Simulation summary

With hybrid DFT (HSE06), we obtain for the (1 0 0) surface of Au2Cu2SnSb [I4mm] (8.3 Å thick film) (remark: doubtful) a density of states N(E) averaged over approximately E_F ± 0.2 eV of 0.286 states/eV per atom.
With DFT (PBEsol), we obtain for the (010) surface of Fe2CoPt3 [Cmmm] (11.4 Å film) a density of states N(E) averaged over approximately E_F ± 0.2 eV of 0.944 states/eV per atom, a spin polarization near E_F of -55.47 % and a largest local spin magnetic moment μ_spin of 3.122 μB.
With DFT (r2SCAN), we obtain for the (1 0 0) surface of Ti2VSi2 [P4/mbm] (9.6 Å thick film) a density of states N(E) averaged over approximately E_F ± 0.2 eV of 0.557 states/eV per atom, a spin polarization near E_F of -14.74 % and a largest local spin magnetic moment μ_spin of 1.981 μB.
Calculations on the (10-10) surface of Zr2Si [P-62m] (12.7 Å thick film) with AM05 yield a density of states N(E) averaged over approximately E_F ± 0.2 eV of 0.919 states/eV per atom.